Simulation summary

- aqueous conversion of [ZrF2(H2O)6]²⁺ (dodecahedral, singlet) to [ZrF2(H2O)5]²⁺ (capped trigonal prismatic, singlet), reaction balanced with liquid water: LC-ωPBE-D3(BJ)/SMD//B3LYP-D4 with no outer waters (remark: not checked against measurements) standard Gibbs energy difference (products − reactants) at 25 °C -1.4 kJ/mol
- Br in place of one Si atom 2.7 Å below the Si-terminated hexagonal MoSi2(10-11) surface: BEEF-vdW on rescaled rev-vdW-DF2 geometries (remark: the same calculation in rev-vdW-DF2 missed its lab check on pure metals; metastable, as a structure with a displaced host atom lies lower) energy to replace one silicon atom with bromine, referred to gaseous HBr less half a molecule of H2 and to solid silicon 3.96 eV, segregation energy relative to the equivalent site 4.5 Å below the surface (negative if this site is favored) -0.63 eV
- single Cu adatom on Cu(100) with 3% in-plane biaxial compression: RPBE (remark: not checked against measurements) Ea for hopping along the fast-diffusion direction 0.444 eV
- gaseous Zn(NEtMe), name: (ethylmethylamido)zinc: ωB97M-V//ωB97X-D3(BJ) (remark: not checked against measurements) vertical ionisation energy (VIE) 7.41 eV, VEA 1.14 eV, adiabatic electron affinity (EA_a) 1.38 eV, vertical detachment energy of the anion 1.65 eV
- single N adatom on the bare Ti termination of TiN(111): transition-state theory on rev-vdW-DF2 (remark: the same calculation in r2SCAN+rVV10 missed its lab check on barriers; the program warned about an electronic state) surface-diffusion hop rate per path, lowest-barrier direction, 25 °C 0.13 s⁻¹, surface-diffusion hop rate per path, lowest-barrier direction, 100 °C 79 s⁻¹, surface-diffusion hop rate per path, lowest-barrier direction, 250 °C 120000 s⁻¹, surface-diffusion hop rate per path, lowest-barrier direction, 400 °C 6.8e+06 s⁻¹
- amorphous-phase HfAl2O5, reaction Al-O + HF → Al-F + H-O of one molecule with one Al-O bond, unreacted host alone, one representative scissile bond (1.84 Å), target Al centre bound to 6 O, leaving-group O bound to 3 Al at 98° and 105° to the scissile bond: r2SCAN+rVV10 (remark: a learned potential made the glass) q_Bader(attacked Al) 2.52 e, net atomic charge of the leaving O from Bader analysis -1.65 e
- gaseous GaCl(OH), name: chloro(hydroxo)gallium: ωB97M-V//ωB97X-D3(BJ) (remark: not checked against measurements) vertical ionisation energy (VIE) 9.09 eV, adiabatic ionisation energy 7.96 eV, VEA 2.01 eV, adiabatic electron affinity (EA_a) 2.72 eV, vertical detachment energy of the anion 3.37 eV
- nitrogen incorporated in place of oxygen in an amorphous oxide of In, Ga and Zn in the atomic ratio 3:1:1, O site with initial bond lengths O–Zn 1.96, 2.06, 2.14 Å and O–In 2.08 Å, Fermi level at the CBM, chemical potentials from ½N2 and ½O2: HISS (remark: a learned potential made the glass; not checked against measurements, and a related check on crystals missed; one site in one model) formation energy at charge +1 5.37 eV, formation energy at charge -1 4.00 eV
- CHCHCHC on Ru(0001) with 9.8 preadsorbed O atoms per nm², surface cell area 1.02 nm²: RPBE//rev-vdW-DF2 (remark: the same calculation in rev-vdW-DF2 missed its lab check on clean surfaces) ΔE_form (ref. CH4(g) and H2(g)) 6.33 eV, ΔΔE_ads vs. clean surface (positive = weaker binding) 1.77 eV
- aqueous equilibrium [GeCl(OH)3] + Cl⁻ + H⁺ ⇌ [GeCl2(OH)2(H2O)]: ωB97M-V/SMD//B3LYP-D4 with 12 explicit outer waters (remark: not checked against measurements, and ωB97M-V/SMD's mean absolute error on binding constants is 1.8 log units) log K value for the reaction at 25 °C -3.2, standard reaction free energy ΔG° at 25 °C 18.4 kJ/mol
- Ir2 adsorbed on single-layer 1T-PtSe2: r2SCAN+rVV10 (remark: this method missed its lab check; reactions weren't searched for, so a lower one may exist) energy of a surface-bond-breaking form relative to the ground-state intact form -1.83 eV
- interstitial N in a stack of orthorhombic Hf0.5Zr0.5O2 between W(001) electrodes, 1.5 Å from the electrode's outer plane at interface 1, 7.5×10¹³ per cm²: r²SCAN (remark: one site in one model; another form of the defect shifts it differently; only its sign was checked against measurements) electron barrier shift (positive for an increase in effective work function) -0.09 eV
- CaRh2Ge2 (No. 139), r2SCAN-relaxed structure: HSE ρ₀λ product along a (constant mean free path approximation) 22.4 ×10⁻¹⁶ Ω m², resistivity–mean free path product for transport along c, constant-λ approximation 13.9 ×10⁻¹⁶ Ω m², ρ0λ from the directionally averaged conductivity in the constant-mean-free-path approximation 18.6 ×10⁻¹⁶ Ω m²
- bare monoclinic HfO2(001), O atom (in O2; bonded to O, and to 2 Hf of the surface; O-O 1.40 Å, O-surface Hf 2.19 to 2.30 Å) of reacted O3 (split into O2 (on Hf) and O (on Hf and O)), coverage 0.95 per nm²: r2SCAN on r2SCAN+rVV10 geometries (remark: the surface is metastable, as it has a lower form; other products may be lower; less sure, as electrons probably drifted into a level that the hole pulls down) O Bader charge (core-hole state, incl. hole charge) -0.31 e, change in adsorbate Bader electron population from the ground state to the core-hole state (overestimates electron transfer) 0.56
- polar orthorhombic (Pca21) Hf0.5Zr0.5O2 with Ti on 6.25% of the cation sites, clamped to the polar phase's (001) plane at +1% biaxial strain, in its own lowest orientation, one quasi-random Hf15Zr15Ti2O64 cell: DFT-LDA (remark: not checked against measurements) total energy difference with respect to the Pca2_1 ferroelectric film -4.3 meV per formula unit
- gas-phase abstraction reaction of H atoms with Ga(C2H5)3 to give Ga(CH3CH)(C2H5)2 and H2: ωB97X-D3(BJ) doublet TS entropy relative to isolated reactants (T = 298 K, p = 1 bar) -84.7 J/(mol K), ZPE contribution to ΔH‡ relative to the separated reactants on the doublet surface -6.2 kJ/mol
- Mg-Nb co-doped h-BN-like GaN (4.17% Mg, 2.08% Nb of cation sites), constrained to be planar, fully relaxed, single Ga45Mg2NbN48 SQS: r2SCAN+rVV10 (remark: not checked against measurements) ΔE vs. wurtzite (B4) 431.0 meV per formula unit
- clean platinum (111) versus OH-terminated amorphous SiO2 (4.1 OH/nm²), initial uptake of tricarbonyl(trimethylenemethane)ruthenium after the inhibitor trimethoxy(propyl)silane (100 Pa; a full layer wherever it stays), P_prec = 10 Pa: transition-state theory on optB88-vdW//r2SCAN+rVV10 (no better than guessing on published processes) (remark: r2SCAN+rVV10 missed its lab check on sticking probabilities; first steps on ideal surfaces, not a film's selectivity; one patch of a glass that a learned potential made; the limits are for a further step that takes 1 s or no time; the reference surface relaxed to a lower form; the slab has a lower form; this approach missed its lab check on selectivity; uptake on Pt(111) is rough) lower bound on log10 of the ratio of uptake rates, Pt(111) to SiO2, at 150 °C -7.1, upper bound of log_10(r_Pt(111)/r_SiO2), r = uptake rate, at 150 °C 4.2
- Al(CH3CH(CH2)CH3)3 adsorbed on Al/Ni-terminated NiAl(110) precovered with 12.2 Al per nm², surface cell area 1.64 nm²: optB88-vdW//rev-vdW-DF2 (remark: the same calculation in rev-vdW-DF2 missed its lab check on clean surfaces) adsorption energy ΔE_ads (exothermic negative) -1.28 eV
- nitrogen incorporated in place of oxygen in an amorphous oxide of In, Ga and Zn in the atomic ratio 5:1:3, O site originally coordinated by Zn (1.99 Å) and two In (2.05, 2.09 Å), EF at the CBM, referenced to ½N2 and ½O2: HSE06 (relaxed in HSE06) (remark: a learned potential made the glass; not checked against measurements, and a related check on crystals missed; one site in one model) formation energy at charge +1 5.70 eV, formation energy at charge 0 4.55 eV, formation energy at charge -1 4.63 eV
- α-aluminum oxide (No. 167), nearest-neighbor Mg(Al)–C(O) pair, charge +1, C1 symmetry, atom: the defect's C, with 2 O, 2 Al and 1 Mg as neighbours: r²SCAN Einstein wavenumber ν̃_E in the stiffest direction with the remaining atoms held fixed 801 cm-1, Einstein wavenumber along the intermediate principal axis (all other atoms fixed) 710 cm-1, Einstein wavenumber along the softest principal axis (all other atoms fixed) 591 cm-1
- gas-phase DEA reaction SeO(OH)2 + e⁻ → Se(OH)2⁻ + O: PBE0-D3(BJ)//ωB97X-D3(BJ) (remark: not checked against measurements) minimum energy thermochemically required for the reaction at 0 K 3.34 eV
- Mo(110), with half a layer of O in threefold hollows (2×1), reaction Ru(dmbd)(CO)3 → Ru(dmbd)(CO)2* + CO* (Ru(dmbd)(CO)3 = tricarbonyl(2,3-dimethylbutadiene)ruthenium), 1.12 nm² cell: rev-vdW-DF2//r2SCAN+rVV10 (remark: r2SCAN+rVV10 missed its lab check on barriers; includes a rearrangement of the surface) activation barrier relative to the adsorbed state 0.23 eV
- complex of RhClF5 with Al(CH3)2F formed when RhF6 and Al(CH3)2Cl exchange ligands in the gas phase, spin-3/2 state: ωB97X-D3(BJ) molar entropy at 298 K and 1 bar referenced to the isolated reactants -138.6 J/(mol K), F···Al separation in the shorter of the additional bonds joining the reactants 1.82 Å, MBO(F–Al) for the shorter additional inter-reactant bond 0.58, F–Al bond length for the longer additional bond between the two reactants 1.89 Å, F–Al Mayer bond order (longer extra bond linking the reactants) 0.48, Hirshfeld fragment charge (first reactant) -0.45 e
- gaseous BH3(NCMe), name: (acetonitrile)trihydridoboron: ωB97M-V//ωB97X-D3(BJ) energy change of the cation on relaxation from the neutral geometry -1.39 eV
- dissociative electron ionisation of isolated AsH(NH2) (products: AsH, NH2⁺, 2 e⁻): ωB97M-V//ωB97X-D3(BJ) (remark: not checked against measurements) minimum energy thermochemically required for the reaction at 0 K 13.87 eV
- Al substituting for Co at the coincidence interface of Si-terminated CoSi2(111) with N-terminated WC-type TaN(0001), 0.86 nm² of interface per solute atom, surface cell ratio 7:12, relative rotation 10.9°, residual TaN strain -2.2% / -2.2%: r²SCAN (remark: not checked against measurements; an idealized interface, with no sites tried inside the TaN; a lower structure may exist; the clean interface may be only metastable; the conductor would break within itself first; the fracture surfaces are metastable) FS segregation energy on the TaN side of the fracture with respect to substitutional solute in bulk CoSi2 (negative favors segregation) -3.26 eV
- the gas-phase dissociative electron attachment e⁻ + As(NH2)2 → As(NH2) + NH2⁻: r2SCAN-D4//ωB97X-D3(BJ) (remark: not checked against measurements; a ground state's spin is unsure) minimum energy thermochemically required for the reaction at 0 K 2.18 eV
- gaseous SnOI⁺, singlet, rearranged, cation of: iodooxotin: ωB97X-D3(BJ) zero-point energy correction 0.084 eV
- hydroxylated α-cristobalite SiO2(101) (single silanols, 4.9 OH/nm²), C atom (in CH3Cl3MoO; bonded to 3 H and O) of the adsorbed product of the step O-MoCl4* + MeOH → O-MoCl3(OMe)* + HCl (earlier: MoCl5 binds at O-H and loses Cl as HCl), adsorption density 0.61 nm⁻²: HSE06 ΔSCF on r2SCAN+rVV10 geometries (remark: not checked against measurements; the product may have lower forms) C 1s binding energy shift relative to C bonded to 3 H and O in gas-phase methanol -0.04 eV
- clean (2×1)-reconstructed Ge0.875Sn0.125(001) under −1.9% epitaxial strain, matched to Ge, reaction GeH4(g) → GeH3* + H* (dissociative adsorption) at the two atoms of one dimer (bare Ge and bare Ge), 2.56 nm² surface cell: r2SCAN+rVV10 (remark: one random arrangement of the alloy) formed Ge-Ge bond length in the final state (FS) 2.42 Å, new H-Ge bond length in the product 1.54 Å
- bimolecular surface reaction of Zn(C2H5)2 and IrF6 adsorbates to Zn(C2H5)2F and IrF5 adsorbates on the (111) face of iridium: harmonic transition-state theory on rev-vdW-DF2 (remark: this method missed its lab check on barriers; the path may rise further; only an estimate, as no saddle converged; a reactant or product has no intact minimum) log10 of the forward reaction rate per site in s⁻¹ at unit coverages and 200 °C 6.8, log10 of the forward reaction rate per site in s⁻¹ at unit coverages and 300 °C 7.8, log10 of the forward reaction rate per site in s⁻¹ at unit coverages and 400 °C 8.5